Task: estimate the PBEsol result for a single layer of SnS-type SnGeSSe with Ge and Se in the upper sublayer and Sn and S in the lower sublayer (uniform polarization reversal at fixed lattice) (remark: not checked against measurements).
Answer: polarisation switching barrier 15.97 meV per 4-atom cell